Computed values

cubic Y2O3 in Ia-3, interstitial C, with the pure elements as reservoirs by HSE06 hybrid DFT (remark: a lower state may be missing; not checked against measurements) -> formation energy in the -1 charge state with the Fermi level at the valence band maximum 8.88 eV, formation energy in the -2 charge state with the Fermi level at the valence band maximum 13.62 eV
Al-doped 3C-SiC (F-43m) with 3.7% of the Si sites substituted (1.8×10²¹ cm⁻³), periodic dopants in charge state q = 0, undoped lattice parameters from r2SCAN, w/o SOC by TASK on r2SCAN geometries (remark: the same calculation in HSE06 missed its lab check) -> calculated shift in bandgap energy from the undoped to the doped crystal (host-like band edges) -0.042 eV
CH$_3$F/t-WSi$_2$(112) (Si-terminated) by optB88-vdW//rev-vdW-DF2 (remark: the same calculation in rev-vdW-DF2 missed its lab check) -> surface binding energy of the adsorbate, E$_b$ (negative if bound) -0.26 eV, ΔE$_f$ (vs. CH$_4$(g), HF(g), H$_2$(g)) 0.81 eV
dissociation of SiCl$_3$N(C(CH$_3$)(NCH$_3$))(CH$_3$)* into SiCl$_2$N(C(CH$_3$)(NCH$_3$))(CH$_3$)* and Cl* on Ni-terminated δ-Ni$_2$Si(100) (cell axes b < a < c) by rev-vdW-DF2 (remark: this method missed its lab check; a lower, chelated state may have been missed; DFT didn't follow the whole path) -> barrier height from the adsorbed reactant to the transition state 0.31 eV
Al(acac)(CH3) adsorbed on Al-terminated RuAl(100), acac: acetylacetonate by RPBE//rev-vdW-DF2 (remark: the same calculation in rev-vdW-DF2 missed its lab check) -> reaction energy to form it from solid aluminum and gaseous CH$_4$, H$_2$O and H$_2$ 4.46 eV
reactant complex of the gas-phase reaction Hf(CH3)2Cp2 + HOSiH2OSiH2OH → Hf(OSiH2OSiH2OH)(CH3)Cp2 + CH4, singlet; second reactant: a molecular model of a pair of neighbouring silanols; surface modeled: silica by ωB97X-D3(BJ) -> molar entropy at 298 K and 1 bar referenced to the isolated reactants -190.3 J/(mol K), sum of Hirshfeld charges on the atoms of the first reactant 0.05 e
hydroxylated hexagonal La2O3(0001), with 10.0 OH per nm², surface O atom (bonded to H and 2 La, and to Mo of the adsorbate; donating an H bond to O; 0.3 Å below the adsorbate-free surface's top heavy atom) beside the adsorbed product of the step O-H* + MoO2Cl2 → O-MoO2Cl* + HCl, coverage 0.83 per nm² by r2SCAN on r2SCAN+rVV10 geometries (remark: one of several forms of this termination; the surface is metastable, as it has a lower form; the product may have lower forms) -> Bader atomic charge q(O) in the electronic ground state -1.34 e
clean a-InGaZnO$_4$, etch step *GaF2 + HF(g) → *GaF2-F + H (on 1 O) (HF splitting its H-F bond; once the site has reacted with 2 HF), in-plane supercell area: 1.16 nm2 by ωB97M-V//r2SCAN+rVV10 (remark: not checked against measurements; a lower path may exist; a surface atom is also pulled from its site; one patch of a glass that a learned potential made; other bonds change too; the product isn't quite the equation's) -> reverse activation energy 0.66 eV
T-phase (P42/nmc) HfO$_2$ (112) film with 5 layers of metal ions and vacuum on both sides, indexed with a = 3.6 Å, b = 3.6 Å, c = 5.2 Å, no adsorbates, symmetry imposed by r2SCAN+rVV10 (remark: not checked against measurements; keeps its phase only while its symmetry is held) -> ECN of cation layer 1 from each surface, averaged over the two sides 5.3, ECN of cation layer 2 from each surface, averaged over the two sides 6.5, ECN of cation layer 3 from each surface, averaged over the two sides 7.6
amorphous In-Ga-Zn oxide (In:Ga:Zn = 10:1:1), O atom (neighbours In at 2.07 Å (which has 5 O), In at 2.10 Å (6 O), In at 2.13 Å (6 O); 2.88 Å from the defect) at an O vacancy (charge 0; the missing O was bonded to 3 In; nearest metals In at 1.9 Å, In at 2.0 Å, In at 2.3 Å, In at 3.5 Å and In at 3.8 Å) by LAK with a full core hole on r2SCAN geometries (remark: such values missed their lab check; a learned potential made the glass; it may ionize in a larger cell) -> O K-edge XANES onset shift (same atom, with defect minus without) -0.57 eV, O K-edge XAS centroid shift vs. the same atom in the defect-free structure 0.07 eV
CdTe (cadmium telluride) in F$\bar{4}$3m, No. 216, oxygen replacing tellurium at the intrinsic stacking fault on the (111) plane, charge state 0 by HSE06 on r2SCAN geometries (remark: not checked against measurements) -> ΔE$_{seg}$ (site adjacent to the fault plane, nearest position, negative = segregation favored) -0.008 eV, segregation energy at the lowest-energy site near the fault (negative = bound) -0.013 eV
β-Si$_3$N$_4$(0001) covered with NH$_2$ (6.0 nm⁻²) and NH (6.0 nm⁻²), band of the symmetric N-H stretch of NH2 bonded to Si (one mode per cell) at the reacting site before the step N-MoF5* + NH3 → N-MoF4(NH2)* + HF (earlier: MoF6 binds at N-H and loses F as HF; one surface proton had also moved), slab model with a cell area of 1.5 nm² by DFT (PBEsol) (remark: such values missed their lab check in r2SCAN+rVV10) -> harmonic frequency ω 3407 cm-1
TiSi in Pnma, (201) surface, outer planes as cut: TiSi/Ti/Ti/TiSi at depths of 0.0/0.6/0.7/1.3 Å, axes: 6.5 × 3.6 × 5.0 Å by r2SCAN+rVV10//rev-vdW-DF2 (remark: not checked against measurements) -> work function 4.06 eV
GaAl7N8 in Cm, interstitial Mo, an ordered alloy by DD-RSH-CAM (remark: a lower state may be missing; less sure for a partly filled d or f shell; a charge may not be stable; this method missed its lab check) -> (0/2-) thermodynamic transition level above the valence band edge 5.79 eV, (0/2-) thermodynamic transition level below the conduction band edge 0.20 eV
dissociative attachment process e + RuO$_3$F → F + RuO$_3$⁻ in the gas phase by CCSD(T)//ωB97X-D3(BJ) (remark: not checked against measurements; some of this molecule's thresholds have a large triples correction) -> thermochemical threshold at 0 K -0.03 eV
substitutional tin (Sn_Ga) with additional hydrogen near the a-Al$_2$O$_3$/a-InGa$_3$Zn$_2$O$_8$ heterointerface, z = 0.7 Å into amorphous InGa$_3$Zn$_2$O$_8$, with z = 0 at interface 1 by HISS (remark: one site in one model; one charge is only metastable; the glass itself may hold the carrier; an unsure charge correction; the same calculation in HSE06 missed its lab check) -> +2/+1 trap level above the valence band edge of amorphous InGa$_3$Zn$_2$O$_8$ 4.16 eV
N at the coincidence interface of Rh(111) with TiN(001), one solute atom per 1.00 nm², matched at 16:11 surface cells, rotated by 4.3°, TiN strained by 2.4% and -0.8% by DFT (PBEsol) (remark: not checked against measurements; an idealized interface, with no sites tried inside the TiN) -> solute trapping energy at the most stable trap site relative to an interstitial site in bulk Rh, negative if trapped -0.84 eV
Si0.5Ge0.5(100)-(2×1), with one H on each dimer atom, surface Si atom (bonded to 3 Ge, and to O of the adsorbate; level with the adsorbate-free surface's top heavy atom) beside reacted butanal (turned into C4H9O (with H from the slab, on Si)), coverage 0.82 per nm² by PBEsol ΔSCF on r2SCAN+rVV10 geometries (remark: one random arrangement of the alloy; other products may be lower) -> E$_B$(Si 2p3/2) (adsorbate-free surface E$_{vac}$ = 0, calibrated to one experimental line) 104.79 eV, XPS chemical shift of Si 2p3/2 from the substrate component 0.71 eV
reaction cyclo[C(CH2CH3)CH2CH2CHCH]* → EtCpH* + H* on Ru(0001), EtCpH: 1-ethylcyclopentadiene by rev-vdW-DF2 -> C-H bond length in the transition state (breaking bond) 1.41 Å, modulus of the imaginary harmonic frequency of the transition structure on a rigid slab 643 cm-1, q$_{Bader}$(ads) at the TS -0.35 e, ΔE$_{ZPE}$‡ for the forward reaction -0.10 eV
single gas-phase pair of neutral Ar and Xe atoms, most stable electronic state found, E = 0 for the dissociated atoms by scalar-relativistic Hartree-Fock (remark: the same calculation in r2SCAN missed its lab check on noble gases' repulsion below 80 eV) -> V(r = 2 Å) 10.09 eV, V(r = 2.2 Å) 5.781 eV, V(r = 2.4 Å) 3.255 eV, V(r = 2.6 Å) 1.806 eV, V(r = 2.8 Å) 0.989 eV, V(r = 3 Å) 0.536 eV
monoclinic (P21/c) HfO2 with In on 6.25% of the cation sites and compensating vacancies on 1.56% of the O sites, clamped to the polar phase's (111) plane at 0% biaxial strain, in its own lowest orientation, one quasi-random Hf30In2O63 cell by DFT (PBEsol) (remark: not checked against measurements) -> shortest edge length of the pseudo-cubic unit cell 5.055 Å, intermediate pseudocubic lattice constant 5.165 Å, largest of the three pseudocubic cell lengths 5.390 Å
unsupported (100) nanosheet comprising 6 cationic layers of m-ZrO$_2$ (P21/c), 3 H$_2$O(ads) per side per cell, cell area 28 Å² by HSE06 on r2SCAN+rVV10 geometries (remark: not checked against measurements; some molecules are loosely bound and turn easily; sensitive to the arrangement of H) -> absolute vacuum-level difference between the two surfaces 0.02 eV, ionisation potential shift relative to the clean slab (measured from the bulk valence band maximum, averaged over the two faces) -1.19 eV
single gas-phase pair of neutral Li and Re atoms, energies in the center-of-mass system, collision at zero impact parameter, lowest state found by scalar-relativistic PBE0 (remark: not checked against measurements) -> distance of closest approach at 300 eV 0.534 Å, distance of closest approach at 1000 eV 0.3502 Å, distance of closest approach at 3000 eV 0.2198 Å
gas-phase dissociative electron attachment e⁻ + RuCpEt(CO)2 → RuCp(CO)2⁻ + C2H5 by B2GP-PLYP-D3(BJ)//ωB97X-D3(BJ) (remark: not checked against measurements) -> thermochemical threshold at 0 K 0.20 eV